Simulation summary

Task: estimate the r²SCAN result for cubic GaV₆Sb (space group Pm3̄, no. 200).
Answer: net spin moment 0.15 Bohr magnetons per atom

Q: What does r²SCAN give for hexagonal Fe₁₂Zr₂P₇ (space group P6̄, no. 174)?
A: The volumetric mass density is 7.21 g cm⁻³.

Task: estimate the r²SCAN result for ZrIr5P (space group P4/mmm).
Answer: bulk elastic modulus 290 GPa

Q: What does r²SCAN give for tetragonal AuPd₆Nb (space group P4/mmm, no. 123)?
A: The interband contribution to ε2 at 3 eV is 20 and the interband contribution to ε2 at 5 eV is 6.4.

Task: estimate the r2SCAN shifted to the HSE06 gap result for orthorhombic calcium pyroselenite (space group Pbca, no. 61).
Answer: n (E ∥ a, λ = 589 nm) 1.79, b-axis refractive index at 589 nm 1.92 and n (E ∥ c, λ = 589 nm) 1.93

Q: What does r²SCAN give for tetragonal IrCoZr₄ (space group I422, no. 97)?
A: The average volume per atom is 19.5 Å³ per atom.

Task: estimate the r²SCAN result for orthorhombic WHoC₂ (space group Pnma, no. 62).
Answer: D(EF) 0.28 per eV per atom

Q: What does r²SCAN give for orthorhombic Rh₂PdCdO₆ (space group Cmmm, no. 65)?
A: The average volume of cadmium atoms by Bader partitioning is 13.9 Å^3, the average volume of palladium atoms by Bader partitioning is 15.2 Å^3, the average volume of rhodium atoms by Bader partitioning is 11.2 Å^3 and the average volume of oxygen atoms by Bader partitioning is 10.4 Å^3.

Task: estimate the r2SCAN+rVV10 result for triclinic C₇H₇LaN₂O₈ (space group P1̄, no. 2).
Answer: avg. Bader charge (La) 2.31 e, avg. Bader charge (C) 1.08 e, avg. Bader charge (O) -1.27 e, avg. Bader charge (N) -1.29 e and avg. Bader charge (H) 0.41 e

Task: estimate the r²SCAN result for triclinic Sb₅P₆O₂₄ (space group P1, no. 1).
Answer: electron m* at 4° relative to the a–b plane normal 11 m_0, electron effective mass at 8° from [110] 21 m_0 and electron effective mass at 6° from [11̄0] 30 m_0

Q: What does r²SCAN give for monoclinic Cu₅Ni₆Sb (space group P2/m, no. 10)?
A: The n(Sb 5p) per atom summed over filled states is 3.6 and the centre of gravity of the occupied Sb 5p states with respect to the Fermi energy is -5.43 eV.

Q: What does r²SCAN give for C11H15NO3 (space group P-1)?
A: The r²SCAN bandgap excluding SOC is 3.53 eV.

Task: estimate the r²SCAN result for NaCl-type holmium monosulfide.
Answer: mean imaginary part of the interband dielectric function from 800 to 2500 nm 1.9

Q: What does r²SCAN give for rhombohedral Pu₂AsS (space group R3̄m, no. 166)?
A: The average volume per atom is 24.2 Å³ per atom.

Task: estimate the r2SCAN+U+rVV10 result for tetragonal CoCs₃Cl₅ (space group I4/mcm, no. 140).
Answer: zz component of the Co electric-field-gradient tensor in its principal axis system -0.50 ×10²¹ V/m², asymmetry parameter η of the Co EFG tensor 0.00, Co quadrupolar coupling constant CQ (absolute value) 5.03 MHz and Co NQR frequency ν_NQR (highest line) 1.08 MHz

Q: What does r²SCAN give for orthorhombic GaV₅C₂ (space group Immm, no. 71)?
A: The minimum V–C interatomic distance is 2.08 Å and the minimum V–Ga interatomic distance is 2.65 Å.

Task: estimate the HSE result for cubic Cs₆O₅AsBr (space group F4̄3m, no. 216).
Answer: theoretical band gap Eg 3.14 eV

Task: estimate the r²SCAN result for Y5PS5 (space group C2/m).
Answer: n(Y 4d) per atom summed over filled states 2.0, n(P 3p) per atom summed over filled states 4.0, centre of gravity of the occupied P 3p states with respect to the Fermi energy -3.48 eV, n(S 3p) per atom summed over filled states 4.7 and centre of gravity of the occupied S 3p states with respect to the Fermi energy -4.50 eV

Task: estimate the r2SCAN+rVV10 result for monoclinic C₁₂H₁₆K₂MgN₁₂O₁₆ (space group C2/m, no. 12).
Answer: theoretical band gap Eg 5.00 eV

Q: What does r2SCAN+rVV10 shifted to the HSE06 gap give for hexagonal MoW₃Te₂Se₆ (space group P6̄m2, no. 187)?
A: The theoretical absorption onset relative to the band gap is 0.60 eV, the direct absorption onset at α = 10 μm⁻¹ is 1.77 eV, the α_direct at λ = 589 nm is 16 per μm and the ideal solar conversion efficiency of a 0.5 micron thick PV cell without phonon-assisted absorption is 16.0 %.

Task: estimate the HSE result for monoclinic PtCoO₄ (space group P2₁/c, no. 14).
Answer: largest absolute integrated magnetization in any Pt atomic sphere 0.27 μ_B and largest absolute integrated magnetization in any O atomic sphere 0.18 μ_B

Q: What does r2SCAN+rVV10 give for La6CBi2N (space group Fm-3m)?
A: The C11 is 139 GPa, the C12 is 39.3 GPa and the C44 is 35.4 GPa.

Q: What does r²SCAN give for triclinic hilgardite (Ca₂B₅O₉Cl·H₂O) (space group P1, no. 1)?
A: The pressure derivative of the band gap is 61.3 meV/GPa, the theoretical band-gap deformation potential dE_g/d ln V is -5.20 eV, the theoretical direct-gap volume deformation potential aV is -5.11 eV and the modulus of hydrostatic compression is 84.9 GPa.

Q: What does r²SCAN give for orthorhombic CrIn₂TeO₈ (space group Cmmm, no. 65)?
A: The hull distance is 92 meV per atom, the E_coh is 4.41 eV per atom, the volumetric mass density is 6.34 g cm⁻³ and the SOC-corrected formation energy is -1.633 eV per atom.

Q: What does r2SCAN+rVV10 give for monoclinic InSbS (space group C2/m, no. 12)?
A: The C44 is 20.3 GPa, the C55 is 7.8 GPa, the C66 is 5.9 GPa, the C15 is -0.1 GPa, the C25 is 5.1 GPa and the C35 is -3.8 GPa.

Q: What does r²SCAN give for Y6ScIn5 (space group Immm)?
A: The formation energy per atom is -0.52 eV per atom.

Task: estimate the r2SCAN+U result for Cs3Na2VF9 (space group C2/m).
Answer: magnetic moment on the vanadium atom 0.79 μ_B

Task: estimate the r²SCAN result for tetragonal silver bismuth tungstate (space group I4̄, no. 82).
Answer: minimum W–O interatomic distance 1.79 Å, minimum Bi–O interatomic distance 2.45 Å and minimum Ag–O interatomic distance 2.52 Å

Q: What does r²SCAN give for Pd5Te7 (space group C2/m)?
A: The average volume per atom is 24.4 Å³ per atom.

Q: What does r²SCAN give for orthorhombic In₂CuSr (space group Cmcm, no. 63)?
A: The interband contribution to ε2 at 3 eV is 14 and the interband contribution to ε2 at 5 eV is 4.3.

Task: estimate the r2SCAN+SOC result for hexagonal Tl₃OI (space group P6₃/mmc, no. 194).
Answer: valence-band spin splitting Δv 0.00 meV, VB spin-splitting coefficient α 0.00 eV Å, spin splitting of the conduction band 0.00 meV and coefficient α of the linear-in-k spin splitting in the conduction band 0.00 eV Å

Q: What does r²SCAN give for monoclinic Pt₆Ca₂Sb (space group C2/m, no. 12)?
A: The interband contribution to ε2 at 3 eV is 12 and the interband contribution to ε2 at 5 eV is 5.9.